## AlNiCu2(110) surface (space group P4mm, no. 99), ISPIN = 1
DFT-r2SCAN results
E_vac − E_F: 4.82 eV